When the reaction Ir(CH2CHCH2)(CO)2* → Ir(CO)2* + CH2CHCH2* on Si-terminated IrSi(011) (axes b < a < c) is calculated with r2SCAN+rVV10//rev-vdW-DF2 (remark: this method puts whole depositions too far uphill), the reaction energy (each species adsorbed separately) is -0.94 eV.
When the reaction Mo(C2H5)F3* → MoF3* + C2H5* on Mo(110) is calculated with optB88-vdW//rev-vdW-DF2 (remark: this method puts whole depositions too far uphill), the reaction energy (each species adsorbed separately) is -0.23 eV.
When the reaction H2O* → OH* + H* on Ni(111) is calculated with RPBE//rev-vdW-DF2 (remark: not checked against measurements), the reaction energy (each species adsorbed separately) is -0.17 eV.
When the reaction [C4H9S]* + MoO2Cl2 → Cl* + [C4H9S]MoO2Cl* at a full inhibitor layer of butanethiol (bound by BuSH → C4H9S* + ½ H2; 5.7 per nm²), less one molecule per cell, on bare ruthenium(0001) (in-plane cell area 1.57 nm²) is calculated with rev-vdW-DF2//r2SCAN+rVV10 (remark: not checked against measurements), the reaction energy (from the separated reactants to the adsorbed products) is -2.49 eV.